At the HSE06 on r²SCAN geometries level, an H atom (neighbours Ga at 1.65 Å (which has 3 O), Zn at 1.83 Å (3 O); nearest O at 2.57 and 2.65 Å) at an O vacancy holding two H (charge +2; as one H on metal and a hydroxyl; the missing O was bonded to 2 In, 1 Ga and 1 Zn; nearest metals Zn at 1.8 Å, Ga at 1.9 Å, In at 2.8 Å, In at 2.8 Å and In at 3.2 Å) in amorphous indium gallium zinc oxide with an atomic ratio of In:Ga:Zn = 3:2:1 (remark: such values missed their lab check, which had only other elements; a learned potential made the glass) shows a quadrupole coupling C_Q of ²H of 0.079 MHz and a field-gradient asymmetry η of 0.11.